First-principles data

According to r2SCAN, YReCoSi2 in P4/nmm has a formation energy per atom of -0.64 eV atom⁻¹.

At the r2SCAN level, La2PtGe in P21/m shows a formation energy per atom of -1.09 eV atom⁻¹.

According to r2SCAN, VW4Pb in I4/mmm has a formation energy per atom of 0.08 eV atom⁻¹.

At the r2SCAN level, LaBi3O6 in Ia-3 shows a formation energy per atom of -1.82 eV atom⁻¹.